Computed values

GFN1-xTB (tight binding) gives rhombohedral ordered Sn₀.₂Si₀.₈C (R3m, #160) a computed E_g of 1.85 eV.
HSE06 gives monoclinic GaAl₂P₃ (Cc, #9) (-1% uniaxial strain parallel to [100]) a computed E_g of 2.19 eV.
r²SCAN gives orthorhombic TaPt₆Pb (Cmmm, #65) (P4/mmm ordered phase) a mean atomic volume of 16.5 Å^3/atom.
PET-OMat-S (machine-learned potential) gives eta-uranic oxide (+3.6% shear deformation between [100] and [010]) an energy relative to the unstrained structure of 5.287 meV per atom and a τ_shear of 3.361 GPa.